DFT results

Calculations on the point defect Cu<sub>Sc</sub> in Ti<sub>2</sub>Sc<sub>2</sub>O<sub>7</sub> (C2/m, No. 12) with r2SCAN, against HSE06's band edges yield a donor ionization energy of 4.23 eV, a depth of the deepest copper defect level of 2.02 eV and an acceptor ionization energy of 2.02 eV.

Calculations on a (100)-oriented ZnMg<sub>2</sub>Se<sub>2</sub>S surface (Cmc2<sub>1</sub>, No. 36) with r2SCAN meta-GGA yield a γ<sub>surf</sub> of 0.49 J m-2.

Calculations on HfCuTlS<sub>3</sub> (Cmcm, No. 63) with r2SCAN+rVV10 yield a theoretical E<sub>g</sub> of 1.04 eV.

With r2SCAN meta-GGA, we obtain for Al<sub>12</sub>Pd<sub>7</sub>La<sub>2</sub> (P-6, No. 174) an E<sub>form</sub> of -0.81 eV/atom.

With r2SCAN+rVV10, we obtain for AlNb<sub>4</sub>C<sub>2</sub> (Cmcm, No. 63) an elongation ratio of the Wulff shape of 1, a Wulff shape flatness of 1.053, a percentage of total facet area from the dominant form in the equilibrium morphology of 37 %, a mean specific surface energy of the Wulff polyhedron of 2.68 J m-2, an E<sub>form</sub> (5 nm NP) of -0.259 eV/atom and a Wadell sphericity of the Wulff polyhedron of 0.93.

Calculations on a (001)-oriented ordered Hf<sub>0.75</sub>Ti<sub>0.25</sub>C surface (P4/mmm, No. 123) with r2SCAN meta-GGA (remark: on the second side of (001), O next to Hf, H to C) yield an E<sub>FS</sub>(H<sub>2</sub>O dissociation, adjacent fragments, r²SCAN) of -1.07 eV.

With r2SCAN+rVV10, we obtain for InZn<sub>2</sub>PN<sub>4</sub> (Pmn2<sub>1</sub>, No. 31) a volume of 11.4 Å³ per atom.

With HSE06 hybrid DFT, we obtain for Hf<sub>2</sub>Nd<sub>2</sub>O<sub>7</sub> (Fd-3m, No. 227) a calculated density of 8.30 g/cc and a decomposition energy ΔE<sub>d</sub> (compound minus competing phases) of -60 meV/atom. As measured, it has a density of 8.38 g/cm³.

With r2SCAN+rVV10, we obtain for rock salt CaO a magnetic moment of 0.00 μB/atom.

With HSE06 hybrid DFT, we obtain for orthorhombic BaGe<sub>2</sub> a magnetic moment of 0.00 μB/atom.

With r2SCAN meta-GGA, we obtain for Ni<sub>15</sub>FeSb<sub>4</sub> (P4/mmm, No. 123) a volume of 12.2 Å³ per atom.

With HSE06 hybrid DFT, we obtain for Li2BaSiTe4 (I-42m) a theoretical E<sub>g</sub> of 1.41 eV.

Calculations on InAuSe<sub>2</sub> (R-3m, No. 166) with r2SCAN+rVV10 yield a theoretical E<sub>g</sub> of 0.32 eV.

Calculations on Ir<sub>3</sub>Tc (P6<sub>3</sub>/mmc, No. 194) with r2SCAN meta-GGA yield a volume of 14.1 Å³ per atom.

With the study of a defect (r2SCAN, against HSE06's band edges, with one trapped carrier's self-interaction removed), we obtain for the point defect Cl<sub>i</sub> in Ga<sub>4</sub>Sr<sub>3</sub>O<sub>9</sub> (P-1, No. 2) a defect formation energy E<sub>f</sub> (E<sub>F</sub> at midgap, most favorable chemical potentials) of 1.62 eV and a ΔE<sub>f</sub> of the interstitial (E<sub>F</sub> at mid-gap, μ of the pure element) of -0.22 eV.

With r2SCAN meta-GGA, we obtain for Ag<sub>4</sub>Mg<sub>6</sub>Ba (P-6m2, No. 187) an incompressibility of 47 GPa.